Compound, Symmetry, System, Theory, net spin moment [μB/atom]
manganese iron phosphide MnFeP2, No. 31, under +2.25% shear between [001] and [100], DFT (PBEsol), 0.22